formula & symmetry & system & theory & remark & result \\
\hline
cubic diamond (carbon) & - & substitutional nickel (Ni_C), charge -1, 3 unpaired electrons, no free-carrier scattering, 1e20 defects/cm³ & PBEsol (partly with r²SCAN force constants) + T-matrix and Boltzmann transport & the same calculation in r2SCAN missed its lab check on dopants that give free carriers; leaves out scattering by the defect's spin or reorientation; from a small supercell, whose images affect the defect strongly & lattice contribution to the thermal conductivity at 200 K 1020 W/(m·K); lattice contribution to the thermal conductivity at 400 K 524 W/(m·K); lattice contribution to the thermal conductivity at 600 K 440 W/(m·K) \\
Bi2 Pd2 Sr1 & P21/m & r2SCAN structure, axes b < a < c & r²SCAN + Boltzmann transport with a constant relaxation time & this method missed its lab check on Hall coefficients for a constant mean free path; without dispersion, so weakly bound layers or chains may lie too far apart; a component's sign depends on the scattering that is assumed; so anisotropic that a polycrystal's value can lie far from the mean & directional mean of the ordinary Hall coefficient for ω_cτ ≪ 1 at 295 K (R_H < 0 for electrons) 3.84 ×10⁻¹⁰ m³/C \\
cleavage of the GaF–F bond in gas-phase GaF2 & - & - & CCSD(T)//ωB97X-D3(BJ) & not checked against measurements & bond dissociation energy D_0 2.89 eV \\
an O vacancy with added N near the interface of amorphous HfO2 on amorphous In3GaZn2O8 & - & 0.1 Å into the amorphous HfO2 from interface 1 & HISS & one site in one model; a lower structure may be missing; not checked against measurements & binding energy E_b referenced to an isolated N atom, positive for a bound state, with the defect charge unchanged at +2 1.03 eV; dissociation energy for release of a free N atom, E_F = E_CBM of a-In3GaZn2O8 4.33 eV \\
RuAl (ruthenium aluminide) & Pm-3m & step along [010] on the Al-terminated (100) surface, unreconstructed, one layer high, from the vicinal (301) surface with terraces 8.9 Å wide, second lowest-energy edge termination in PBEsol at midway chemical potentials, whose least coordinated atom is Al with 8 neighbours, with 0.5 fewer Al atoms per period than the crystal and its terraces would have & RPBE on rescaled PBEsol geometries & the same calculation in r2SCAN+rVV10 missed its lab check & step-edge formation energy per repeat (Δμ at the centre of the window between the elemental limits) 960 meV; step formation energy β per unit length (chemical potentials halfway between the elemental limits) 317.9 meV/Å; ruthenium-rich step-edge formation energy per repeat (μ_Ru at its pure-element value) 645 meV; aluminum-rich step-edge formation energy per repeat (μ_Al at its pure-element value) 1275 meV \\
ZnInGaO4 & R3m & Er on Zn's site, ordered model, charge +1, no free-carrier scattering, 1e20 defects/cm³, averaged over directions & PBEsol (partly with r²SCAN force constants) + T-matrix and Boltzmann transport & the same calculation in r2SCAN missed its lab check on dopants that give free carriers; the defect's scattering is probably a little low; the real, disordered material conducts heat much less well & lattice thermal conductivity κ_L at 300 K for a boundary mean free path of 20 nm 4.72 W/(m·K); lattice thermal conductivity κ_L at 300 K for a boundary mean free path of 100 nm 7.50 W/(m·K); lattice thermal conductivity κ_L at 300 K for a boundary mean free path of 1000 nm 11.9 W/(m·K) \\
melt-quenched Ti3SiN4 film of about 10 Å thickness between two fcc Cu(111) crystals & - & mean of 3 small samples, listed from the bottom up, close-packed rows parallel, the two leads aligned & r²SCAN + Landauer transport & this method missed its lab check on sharp joins of pure metals; a learned potential made the glass & specific resistance 5.39 fΩ m² \\
intermediate of the gas-phase ligand exchange NbCl5 + Al(N(CH3)2)3 → Nb(N(CH3)2)Cl4 + Al(N(CH3)2)2Cl & - & singlet, with both the old and the new bonds & PBE0-D3(BJ)//ωB97X-D3(BJ) & not checked against measurements & 298 K enthalpy referenced to the isolated reactants -140.8 kJ/mol \\